Computed values

At the rev-vdW-DF2//r2SCAN+rVV10 level, the reaction ZnI* + F* + SiI4(g) → ZnI2* + SiFI3(g) at a top Zn atom (originally bonded to 4 F and 1 O) on fluorinated (10-10) facet of wurtzite-phase ZnO carrying 11.9 F per square nanometre (1.34 nm² cell) (remark: not checked against measurements; a state may be metastable; the surface is metastable, as it has a lower form) shows a reaction energy for uptake of the ligand of -1.06 eV.
According to DFT-r2SCAN, an O atom (bonded to 1 In and 2 Zn; to 2 In and 2 Zn without the defect; 2.52 Å from the defect) at an O vacancy holding one H (charge -1; as H on metal; the missing O was bonded to 1 In, 1 Ga and 2 Zn; nearest metals Ga at 1.9 Å, In at 2.2 Å, Zn at 2.2 Å, Zn at 2.7 Å and Zn at 3.6 Å) in amorphous InGaZnO4 (cooled at 270 K/ps) (remark: such values missed their lab check; a learned potential made the glass; it may ionize in a larger cell; metals trap two of the electrons, and in HSE06 such forms are almost never as stable as charge +1) has a C_Q (e²qQ/h) of ¹⁷O of 3.90 MHz and an asymmetry parameter η of the electric field gradient tensor of 0.51.
At the optB88-vdW//r2SCAN+rVV10 level, the reaction [C4H10O3P]* + Mo(PhEt)2 → [C4H10O3P]Mo(PhEt)* + PhEt (Mo(PhEt)2 = bis(ethylbenzene)molybdenum) at a full inhibitor layer of butylphosphonic acid (bound by BuPO3H2 + OH* → PC4H10O3* + H2O; 3.4 per nm²), less one molecule per cell, on a-SiO2 with an OH site density of 4.1 sites/nm² (1.45 nm² cell) (remark: not checked against measurements; one patch of a glass that a learned potential made; the slab has a lower form) shows a reaction energy between isolated reactants and isolated products of 2.23 eV.
At the HISS level, an Ir-for-Hf substitution in monoclinic HfO2 in P2_1/c (net spin 0 μB at charge -5 and 1 μB at charge -6, in a metastable form at charge -5) (remark: the same atoms are lower as another defect; an unsure charge correction; the host also self-traps holes; such values missed their lab check) shows an emission FWHM at 0 K for hole capture in charge state -6 of 0.46 eV.
According to r2SCAN+rVV10, m-phase (P21/c) ZrO2 containing 12.5 at.% Y on a cation basis and compensating V_O on 3.12% of the O sites, with Y successively filling adjacent cation planes parallel to (001) of the polar phase (stress-free, Zr28Y4O62 cell) has a mean static dielectric constant at fixed strain of 18.8, a mean optical dielectric constant of 4.69, a lowest principal static κ at fixed strain of 16.0, an intermediate principal value of the clamped static dielectric tensor of 19.5 and a largest eigenvalue of the static dielectric tensor at fixed strain of 21.0.
According to r2SCAN ΔSCF on r2SCAN+rVV10 geometries, an I atom (bonded to 3 Cu of the surface) of reacted HI (split into I (on Cu) and H (on Cu)) on Cu(111) (clean surface) (coverage 1.14 per nm²) (remark: not checked against measurements; other products may be lower) has an I 3d5/2 core-electron binding energy shift (ΔCEBE) relative to I bound to H in an isolated HI molecule once the adsorbate-free substrate's work function is added of -3.30 eV, an I 3d5/2 BE shift, initial-state part (adsorbate-free surface WF added, reference: I bonded to H in gas-phase HI) of 0.48 eV and an electronic relaxation part of the work-function-corrected iodine 3d5/2 XPS shift vs. I attached to H in HI vapour (Φ of the adsorbate-free surface added) of -3.78 eV.
At the DFT-HSE06 level, Y2ReC2 in Pnma (r2SCAN structure, axes b < a < c) shows an average Fermi velocity of 4.63 ×10⁵ m/s.
At the r2SCAN ΔSCF level, the complex formed by substitutional Se and substitutional Sn in Si-I (charge +2, atom: Sn with 3 Si at 2.53 Å and 1 Se at 2.74 Å, part of the defect) (remark: such values missed their lab check, which had only other elements; one k-point can split like atoms by about 0.3 eV) shows a Sn 3d XPS chemical shift vs. Sn on the Si site (q = 0) of 1.30 eV, an initial-state term of ΔE_B(Sn 3d) (reference: Sn on the Si site, defect charge 0) of 1.27 eV and a final-state screening term in ΔE_B(Sn 3d) relative to Sn_Si(q = 0) of 0.03 eV.
According to rev-vdW-DF2//r2SCAN+rVV10, the reaction Ge2H6(g) → GeH3* + GeH3* (dissociative adsorption) at the two atoms of one dimer (bare Ge and bare Ge) on Ge(001)-(2×1):H surface, apart from the reacting sites (2.56 nm² cell) (remark: not checked against measurements; other bonds change too; the product isn't quite the equation's) has a reaction energy relative to the separated reactants of -0.41 eV.
According to DFT-r2SCAN, cobalt substituted for silicon at the (112)[1-10] symmetrical tilt grain boundary in C11b-structured MoSi2 (one solute atom per 0.82 nm²) (remark: not checked against measurements) has a free-surface minus interface segregation energy per solute atom (Rice-Wang, negative = embrittling), with the most stable site on either fracture surface of 0.37 eV, a ΔW_sep per unit area with the solute on its preferred fracture surface, at the most stable site of 0.07 J/m² and an E(solute at its most stable site on either fracture surface) − E(solute substituted in bulk MoSi2) of -0.74 eV.
According to r2SCAN molecular dynamics, the recoil ejection of NH2 from the surface of β-Si3N4(0001) slab carrying 6.0 NH2 and 6.0 NH per square nanometer (kick along the outward normal to the group NH2 as a whole, which has 1 N-Si bond to the surface and whose N lies 0.86 Å below the highest atom, 1.50 nm² cell at 0 K, one trajectory after a recoil of 5.573 eV) has a sphere-integrated magnetic moment on the NH2 fragment after 6.61 fs of 0.00 Bohr magnetons, a sphere-integrated magnetic moment on the NH2 fragment after 14.99 fs of 0.00 Bohr magnetons, a sphere-integrated magnetic moment on the NH2 fragment after 26.63 fs of 0.00 Bohr magnetons, a sphere-integrated magnetic moment on the NH2 fragment after 44.63 fs of 0.53 Bohr magnetons, a sphere-integrated magnetic moment on the NH2 fragment after 67.13 fs of 0.54 Bohr magnetons and a sphere-integrated magnetic moment on the NH2 fragment after 95.63 fs of 0.55 Bohr magnetons.
At the DFT-r2SCAN level, a Zn atom (neighbours O at 1.92, 2.00 and 2.12 Å; H at 1.63 Å; nearest metal Ga at 2.93 Å; 1.64 Å from the defect) at an O vacancy holding one H (charge -1; as H on metal; the missing O was bonded to 1 In, 1 Ga and 2 Zn; nearest metals Zn at 1.6 Å, In at 1.6 Å, Zn at 2.1 Å, Zn at 2.4 Å and Ga at 2.9 Å) in amorphous multicomponent oxide with In, Ga and Zn cations in a mole ratio of 1:1:4 (remark: not checked against measurements; a learned potential made the glass; it may ionize in a larger cell; metals trap two of the electrons, and in HSE06 such forms are almost never as stable as charge +1; without the cell's charged background, about 0.2 eV higher per unit of positive charge; with the core hole its sign may differ) shows a Zn 1s binding energy shift without final-state effects, relative to the Zn average in the defect-free film of 0.83 eV and an initial-state chemical shift of the Zn 1s XPS binding energy from the same atom's defect-free value of 0.63 eV.